compound & system & theory & remark & result \\
\hline
glassy GeS$_{2}$ & reaction Ge-S + H2O → Ge-OH + H-S of one molecule with one Ge-S bond, TS structure for a 2.23 Å scissile bond chosen as representative, where the attacked germanium has 4 S ligands and the leaving sulfur binds 2 Ge at 109° to the bond & r2SCAN+rVV10 & a learned potential made the glass & q$_{Bader}$(attacked Ge) 1.57 e; atoms-in-molecules (AIM) net charge of the leaving sulfur -0.80 e; net atomic charge of the molecule's O from Bader analysis -1.25 e; q$_{Bader}$(transferred H) 0.59 e \\
glassy GeO$_{2}$ & reaction Ge-O + H2O → Ge-OH + H-O of one molecule with one Ge-O bond, for one 1.76 Å bond taken as typical, leaving O linking 2 Ge at 126°, attacked Ge 4-fold coordinated by O, before uptake of the gas molecule & r2SCAN+rVV10 & a learned potential made the glass & q$_{Bader}$(attacked Ge) 2.48 e; atoms-in-molecules (AIM) net charge of the leaving oxygen -1.26 e \\